compound, symmetry, functional, result
tetragonal Co2La5Sn, I4/mcm, r2SCAN, per-atom electron population of the occupied La(5d) states 2.3; DOS-weighted average of E − E_F over occupied La 5d states -1.59 eV; per-atom electron population of the occupied La(4f) states 0.2; DOS-weighted average of E − E_F over occupied La 4f states -1.10 eV; per-atom electron population of the occupied Co(3d) states 7.8; DOS-weighted average of E − E_F over occupied Co 3d states -1.70 eV
monoclinic C4H10Co2Cs2O12P4, P21/c, r2SCAN+rVV10, "per-atom electron population of the occupied Cs(5p) states 6.0; cesium 5p band centre (filled states only, valence band top at zero) -7.66 eV; per-atom electron population of the occupied Co(3d) states 7.2; cobalt 3d band centre (filled states only, valence band top at zero) -1.94 eV; per-atom electron population of the occupied H(1s) states 0.6; hydrogen 1s band centre (filled states only, valence band top at zero) -6.18 eV"